- ScB3O6 [Ibam], temperature: 300: DFT (r2SCAN) c-axis lattice thermal conductivity at room temperature from the Boltzmann transport equation with r2SCAN 9.85 W m⁻¹ K⁻¹
- Ga2Al4O9 [C2/m], temperature: 300, grain: 20: DFT (r2SCAN) c-axis lattice thermal conductivity at room temperature from the Boltzmann transport equation with r2SCAN 20.76 W m⁻¹ K⁻¹
- Sc2In4O9 [P-3c1], temperature: 300: DFT (r2SCAN) c-axis lattice thermal conductivity at room temperature from the Boltzmann transport equation with r2SCAN 10.20 W m⁻¹ K⁻¹, κ_L(isotopically pure)/κ_L(natural) − 1 (r2SCAN, 300 K) 0.68 %
- BaZr4(AsO4)6 [R-3], temperature: 300: DFT (r2SCAN) c-axis lattice thermal conductivity at room temperature from the Boltzmann transport equation with r2SCAN 0.99 W m⁻¹ K⁻¹
- Y3ScO6 [R3], temperature: 300: r2SCAN+rVV10 c-axis lattice thermal conductivity at room temperature from the Boltzmann transport equation with r2SCAN 8.74 W m⁻¹ K⁻¹
- Cu2CdSiTe2Se2 [C2], temperature: 300: DFT (r2SCAN) c-axis lattice thermal conductivity at room temperature from the Boltzmann transport equation with r2SCAN 3.53 W m⁻¹ K⁻¹
- ZnAlPSe [Pmn21], temperature: 300: r2SCAN+rVV10 c-axis lattice thermal conductivity at room temperature from the Boltzmann transport equation with r2SCAN 15.43 W m⁻¹ K⁻¹
- ZnBeO2 [Pna21], temperature: 300: DFT (r2SCAN) c-axis lattice thermal conductivity at room temperature from the Boltzmann transport equation with r2SCAN 24.08 W m⁻¹ K⁻¹
- AlSiCN [Pca21], temperature: 300: DFT (r2SCAN) c-axis lattice thermal conductivity at room temperature from the Boltzmann transport equation with r2SCAN 232.33 W m⁻¹ K⁻¹, κ_L(isotopically pure)/κ_L(natural) − 1 (r2SCAN, 300 K) 2.54 %
- ZnGa2GeN4 [Pmn21], temperature: 300: DFT (r2SCAN) c-axis lattice thermal conductivity at room temperature from the Boltzmann transport equation with r2SCAN 94.85 W m⁻¹ K⁻¹
- ScSbS3 [Pnma], temperature: 300: r2SCAN+rVV10 c-axis lattice thermal conductivity at room temperature from the Boltzmann transport equation with r2SCAN 1.17 W m⁻¹ K⁻¹
- MgZn4Se5 [I-4], temperature: 300, grain: 20: DFT (r2SCAN) c-axis lattice thermal conductivity at room temperature from the Boltzmann transport equation with r2SCAN 12.21 W m⁻¹ K⁻¹
- CuMg2InSe4 [Pmn21], temperature: 300: DFT (r2SCAN) c-axis lattice thermal conductivity at room temperature from the Boltzmann transport equation with r2SCAN 5.42 W m⁻¹ K⁻¹
- NaAcS2 [R-3m], temperature: 300, grain: 20: DFT (r2SCAN) c-axis lattice thermal conductivity at room temperature from the Boltzmann transport equation with r2SCAN 1.13 W m⁻¹ K⁻¹
- Hg3BeTe4 [I-42m], temperature: 300: r2SCAN+rVV10 c-axis lattice thermal conductivity at room temperature from the Boltzmann transport equation with r2SCAN 0.61 W m⁻¹ K⁻¹
- LiPmTe2 [P3m1], temperature: 300: DFT (r2SCAN) c-axis lattice thermal conductivity at room temperature from the Boltzmann transport equation with r2SCAN 2.56 W m⁻¹ K⁻¹